According to DFT-PBEsol, β-silicon nitride (under biaxial strain of +1.5% in the (0001) plane) has a unit-cell parameter a of 7.748 Å, a c lattice constant of 2.893 Å, a ρ_calc of 3.098 g/cc, a nearest-neighbor distance averaged over all atoms of 1.749 Å, a d_min(Si–first shell) of 1.748 Å and a maximum first-shell bond length around silicon of 1.760 Å. Experimentally, unstrained Si3N4 (β, P63/m) has a = 7.604, c = 2.908 Å and a density of 3200 kg/m³. At the DFT (LDA) level, Li2SnMoO6 in R-3, rhombohedral shows a unit-cell parameter a of 5.040 Å, a c lattice constant of 13.90 Å, a ρ_calc of 5.288 g/cc, a nearest-neighbor distance averaged over all atoms of 1.919 Å, a d_min(O–first shell) of 1.901 Å and a maximum first-shell bond length around oxygen of 2.044 Å. At the DFT-PBE level, Hf3Zr3CN5 in Cm, monoclinic (+3% uniaxial deformation along [100]) shows a unit-cell parameter a of 12.63 Å, a cell parameter along the b axis of 3.177 Å, a c lattice constant of 7.714 Å, a ρ_calc of 10.06 g/cc, a nearest-neighbor distance averaged over all atoms of 2.268 Å and a d_min(N–first shell) of 2.262 Å. At the PBE+D3(BJ) level, SbVSe4 in P-6m2, hexagonal (under biaxial strain of -2% in the (0001) plane) shows a unit-cell parameter a of 3.395 Å, a c lattice constant of 13.01 Å, a ρ_calc of 6.250 g/cc, a nearest-neighbor distance averaged over all atoms of 2.641 Å, a d_min(Se–first shell) of 2.510 Å and a maximum first-shell bond length around selenium of 2.772 Å. At the DFT-r2SCAN level, PdAu2In3 in Cmmm, orthorhombic shows a unit-cell parameter a of 9.517 Å, a cell parameter along the b axis of 14.49 Å, a c lattice constant of 3.789 Å, a ρ_calc of 10.74 g/cc, a nearest-neighbor distance averaged over all atoms of 2.758 Å and a d_min(In–first shell) of 2.694 Å. At the DFT-r2SCAN level, BaAl4 in I4/mmm, tetragonal shows a unit-cell parameter a of 4.559 Å, a c lattice constant of 11.33 Å, a ρ_calc of 3.458 g/cc, a nearest-neighbor distance averaged over all atoms of 2.869 Å, a d_min(Ba–first shell) of 3.497 Å and a maximum first-shell bond length around barium of 3.636 Å. Experimentally, it has a = 4.54, c = 11.16 Å (body-centred tetragonal) and a density of 3.54 g/cm³ (X-ray density). According to DFT-PBE, calcite-type ScBO3 in R-3c (at 6 GPa) has a unit-cell parameter a of 4.764 Å, a c lattice constant of 15.16 Å, a ρ_calc of 3.470 g/cc, a nearest-neighbor distance averaged over all atoms of 1.529 Å, a d_min(O–first shell) of 1.382 Å and a maximum first-shell bond length around oxygen of 1.382 Å. Experiment gives ScBO3 (calcite, R-3c) at ambient pressure a = 4.748, c = 15.262 Å and a density of 3.47 g/cm³ (X-ray). At the DFT (LDA) level, Ti3Nb2N5 in R-3m shows a unit-cell parameter a of 2.991 Å, a c lattice constant of 37.20 Å, a ρ_calc of 6.905 g/cc, a nearest-neighbor distance averaged over all atoms of 2.109 Å, a d_min(Nb–first shell) of 2.177 Å and a maximum first-shell bond length around niobium of 2.178 Å. According to DFT-PBE, ZrAlB4 in Pmmm (-1% biaxial strain in the (001) plane) has a unit-cell parameter a of 3.081 Å, a cell parameter along the b axis of 3.389 Å, a c lattice constant of 5.343 Å, a ρ_calc of 4.805 g/cc, a nearest-neighbor distance averaged over all atoms of 1.983 Å and a d_min(Zr–first shell) of 2.472 Å. According to DFT-PBE, KInTe2 in I4/mcm (+1.5% biaxial strain in the (110) plane) has a unit-cell parameter a of 8.855 Å, a c lattice constant of 7.560 Å, a ρ_calc of 4.585 g/cc, a nearest-neighbor distance averaged over all atoms of 3.091 Å, a d_min(K–first shell) of 3.763 Å and a maximum first-shell bond length around potassium of 3.806 Å. Experimentally, unstrained KInTe2 (I4/mcm) has a = 8.52, c = 7.39 Å. At the DFT-r2SCAN level, LiCuCl2 in R-3m, rhombohedral (pressure: 12 GPa) shows a unit-cell parameter a of 3.428 Å, a c lattice constant of 16.52 Å, a ρ_calc of 4.188 g/cc, a nearest-neighbor distance averaged over all atoms of 2.403 Å, a d_min(Cl–first shell) of 2.394 Å and a maximum first-shell bond length around chlorine of 2.428 Å. According to DFT-PBE, ordered Zr0.4Ti0.6N in R-3m, rhombohedral (+1% uniaxial deformation along [1-100]) has a unit-cell parameter a of 3.135 Å, a c lattice constant of 37.85 Å, a ρ_calc of 6.159 g/cc, a nearest-neighbor distance averaged over all atoms of 2.179 Å, a d_min(Zr–first shell) of 2.258 Å and a maximum first-shell bond length around zirconium of 2.268 Å.